Simulation summary

Ge3Si3N8 (R-3m) by PBE+D3(BJ) => hole effective mass mh* harmonically averaged over directions 0.634 m0
GeBi₂Te₄ (R3̄m), 2D sheet, 1 layer by rVV10 => ionization potential (IP) 5.30 eV